Simulation summary

Zr$_{7}$S$_{12}$ in P$\bar{1}$ | r²SCAN | states at the Fermi level: 0.34 per eV per atom
Tl$_{4}$N$_{2}$Br$_{5}$ in C2/m | r2SCAN+rVV10 | mean Bader basin volume (Tl): 29.3 Å³ | mean Bader basin volume (N): 14.7 Å³ | mean Bader basin volume (Br): 35.0 Å³
ZrV$_{2}$O$_{7}$ in Pa$\bar{3}$ | r2SCAN shifted to the HSE06 gap | refractive index at long wavelengths: 1.95 | electronic permittivity: 3.80 | refractive index at 589 nm: 2.02 | Abbe number: 17 | onset of direct absorption at 1 per μm: 4.16 eV | theoretical onset above band gap: 0.11 eV
LaTaNbRu$_{2}$ in I$\bar{4}$m2 | r²SCAN (remark: metallic, and in good metals electrons carry most of the heat) | bulk over shear modulus: 4.42 | longitudinal sound speed: 4.34 km/s | transverse sound speed: 1.81 km/s | mean sound speed: 2.05 km/s | Debye temperature: 221 K | minimum lattice thermal conductivity: 0.58 W/(m K)
EuSc2Te4 in P2/m | r2SCAN+rVV10 | site moments (Eu): 6.84 μB
Ca3Pd5Zn6 in Pmmn | r²SCAN | formation energy: -0.6 eV/atom
RbMnF4·H2O in C2/c | r2SCAN+U | effective density of valence states at 300 K: 1.3e+21 per cm³ | distance to the next valence band of its spin: 0.00 eV | distance to the valence top of the other spin: 0.39 eV
EuAu$_{2}$Cl$_{8}$ in I422, 151Eu Mössbauer spectroscopy | r2SCAN+rVV10 | isomer shift against EuF3 (Eu): -8.4 mm/s | quadrupole coupling (Eu): 7.71 mm/s | field gradient Vzz (Eu): 6.13 ×10²¹ V/m² | field gradient's asymmetry (Eu): 0.00
Ti3Au4Al2 in P-3m1 | r²SCAN | states at the Fermi level: 0.43 per eV per atom
EuInGe$_{2}$O$_{7}$ in C2 | r²SCAN | effective density of valence states at 300 K: 4.7e+20 per cm³ | distance to the next valence band of its spin: 0.06 eV | distance to the valence top of the other spin: 0.47 eV
Rb$_{2}$PbCdBr$_{6}$ in Fm$\bar{3}$m | r2SCAN+rVV10 | electron effective mass: 0.28 m_e
TiPN$_{3}$ in C2/c | r²SCAN | bulk modulus: 233 GPa
YSc$_{2}$Mg$_{6}$ in P6/mmm | r²SCAN | interband ε2 (0.5 eV): 60 | interband ε2 (0.75 eV): 53 | interband ε2 (1 eV): 35 | interband ε2 (1.25 eV): 22 | interband ε2 (1.5 eV): 18 | interband ε2 (2 eV): 13
Rh$_{2}$AuZn$_{9}$ in P4/mmm | r²SCAN | interband ε2 (0.5 eV): 96 | interband ε2 (0.75 eV): 62 | interband ε2 (1 eV): 60 | interband ε2 (1.25 eV): 29 | interband ε2 (1.5 eV): 17 | interband ε2 (2 eV): 12
Rb$_{6}$GeF$_{12}$ in R$\bar{3}$ | r²SCAN | formation energy: -2.6 eV/atom
V$_{2}$Rh$_{3}$Ir$_{3}$ in Pmmm | r²SCAN | field gradient Vzz (V): 0.49 ×10²¹ V/m² | field gradient's asymmetry (V): 0.94 | quadrupole coupling size (V): 0.616 MHz | highest NQR line (V): 0.120 MHz
CsAmTe$_{2}$ in R$\bar{3}$m | r2SCAN+rVV10 | electrons per atom (filled shells, Cs 5p): 6.0 | band centre from the Fermi level (filled shells, Cs 5p): -8.83 eV | electrons per atom (filled shells, Am 6d): 1.9 | electrons per atom (filled shells, Am 5f): 6.5 | band centre from the Fermi level (filled shells, Am 5f): -0.70 eV | electrons per atom (filled shells, Te 5s): 1.7
Pd$_{2}$AsTe in P2$_{1}$/c | HSE06 | theoretical band gap: 0.0 eV
Mn$_{2}$CrTi$_{3}$(PO$_{4}$)$_{6}$ in R3 | r2SCAN+U shifted to the HSE06 gap | refractive index at 589 nm (across c): 1.81 | refractive index at 589 nm (along c): 1.64
KLaS$_{2}$ in R$\bar{3}$m | r2SCAN+rVV10 | mean Bader basin volume (K): 21.4 Å³ | mean Bader basin volume (La): 21.5 Å³ | mean Bader basin volume (S): 35.9 Å³
La2RuAuN in P4/mmm | r²SCAN | permittivity at 633 nm (ε1): -4.2 | permittivity at 633 nm (ε2): 19
MnTeO$_{4}$ in P2$_{1}$/c | HSE06 | theoretical band gap: 1.5 eV
Rb$_{3}$HoSc$_{2}$Te$_{6}$ in C2/m | r2SCAN+rVV10 (remark: 4f levels left out) | energy above hull: 4 meV/atom | density: 5.12 g/cm³
AgAuSb$_{4}$ in P2/m | r2SCAN+rVV10 | colour CIELAB (L*): 93 | colour CIELAB (a*): 0.00 | colour CIELAB (b*): -1 | colour CIELAB (C*): 1